First-principles data

Within transition-state theory on rev-vdW-DF2//r2SCAN+rVV10, the reaction SiH2Cl2(g) → SiH2Cl* + Cl* (dissociative adsorption; the two halves go to the two atoms of one dimer) at whichever two nearby dimer atoms give the lowest path (bare Si and bare Si) on clean Si(001)-(2×1) under −3.0% biaxial strain (2.22 nm² surface cell) (remark: r2SCAN+rVV10 missed its lab check on barriers) is found to have a log10 of the rate of crossing the barrier in s⁻¹ (from the gas at 1 Torr, per free site, 400 °C) of 2.6, a log10 of the rate of crossing the barrier in s⁻¹ (from the gas at 1 Torr, per free site, 600 °C) of 2.3, a log10 of the rate of crossing the barrier in s⁻¹ (from the gas at 1 Torr, per free site, 800 °C) of 2.2, a log10 of the rate of crossing the barrier in s⁻¹ (from the gas at 1 Torr, per free site, 1000 °C) of 2.1, a log10 of the rate constant of crossing the barrier in s⁻¹ (from the adsorbed state, 400 °C) of 10.9 and a log10 of the rate constant of crossing the barrier in s⁻¹ (from the adsorbed state, 600 °C) of 11.1.

Within transition-state theory on ωB97M-V//r2SCAN+rVV10, the reaction O-SiMe3* + SiH2Cl2 → O-SiH2Cl* + SiMe3Cl (inhibitor's displacement; following O-H* + SiMe3(NMe2) → O-SiMe3* + HNMe2; the grafted Si is bonded to one O of the surface) on hydroxylated α-cristobalite SiO$_2$(101) with 4.9 single silanols per nm² (1.63 nm² surface cell) (remark: not checked against measurements) is found to have a log10 of the rate of crossing the barrier in s⁻¹ (from the gas at 1 Torr, per free site, 100 °C) of -25.5, a log10 of the rate of crossing the barrier in s⁻¹ (from the gas at 1 Torr, per free site, 200 °C) of -20.3, a log10 of the rate of crossing the barrier in s⁻¹ (from the gas at 1 Torr, per free site, 300 °C) of -16.8, a log10 of the rate of crossing the barrier in s⁻¹ (from the gas at 1 Torr, per free site, 400 °C) of -14.4, a log10 of the rate constant of crossing the barrier in s⁻¹ (from the adsorbed state, 100 °C) of -19.8 and a log10 of the rate constant of crossing the barrier in s⁻¹ (from the adsorbed state, 200 °C) of -13.4.